Calculations on a neutral Ga vacancy (site 3 of 3) in InGa3Al4Se8 (space group P3m1) (48-atom cell) with HSE06+D3(BJ) yield a theoretical widest band gap in the vicinity of the Fermi level of 0.842 eV and a theoretical gap between the highest occupied and lowest unoccupied levels of 0.000 eV.

Calculations on the Hf-Co-Pt-In compound HfCoPtIn (space group R3m) with HSE06 yield an electronic density of states near the Fermi level (within about 0.4 eV) of 0.143 states/eV per atom and a highest spin moment of any atom of 1.859 Bohr magnetons.